When tetragonal lithium copper indium sulfide (LiCuIn2S4) (space group I-4, tetragonal) is calculated with DFT-r2SCAN, the computed band gap is 1.15 eV. When rhombohedral cesium thallium lead fluoride (CsTlPb2F6) (space group R3, rhombohedral) (+1% equibiaxial strain in (0001)) is calculated with PBE0@PBE, the computed band gap is 5.35 eV. When HfNbSn2O8 (space group P-4m2) is calculated with LAK, the computed band gap is 0.00 eV. When tetragonal tungsten tantalum oxide (WTaO4) (space group P-421m, tetragonal) is calculated with DFT-PBE, the computed band gap is 0.00 eV.